freestanding (110)-oriented tetragonal ZrO2 (P42/nmc) thin film with a thickness of 6 cation layers, HCl adsorbed on both surfaces at 2 per 26 Å² each, indexed to lattice parameters 3.6, 3.6 and 5.2 Å by r2SCAN+rVV10 (remark: not checked against measurements; it may have no barrier to the lower form; only metastable) -> surface stress along the cell's 5.08 Å edge (positive if tensile) -2.29 N/m, surface stress perpendicular to the cell's 5.08 Å edge (positive if tensile) 0.32 N/m, magnitude of the shear surface stress along the cell's 5.08 Å edge 0.02 N/m